DFT results

Formula & Symmetry & System & Functional & Result \\
\hline
MoTe2 & P21/m & at 2 GPa & r2SCAN+D3(BJ) & maximum distance from Te to its first-shell neighbors 2.804 Å; relative change in volume ΔV/V$_0$ -5.084 % \\
Hf3PtS4Te4 & P2/m & +2% biaxial strain in the (100) plane & r2SCAN+D3(BJ) & maximum distance from Te to its first-shell neighbors 2.951 Å; strain perpendicular to the (100) plane -1.158 % \\
Pt2S2SeTe & P21/m & - & r2SCAN+D3(BJ) & maximum distance from Te to its first-shell neighbors 2.666 Å \\
W$_2$MoS$_4$Te$_2$ & No. 8 & uniaxial [010] strain of -1% & r2SCAN+D3(BJ) & maximum distance from Te to its first-shell neighbors 2.720 Å; mean ε$_{trans}$ 0.220 % \\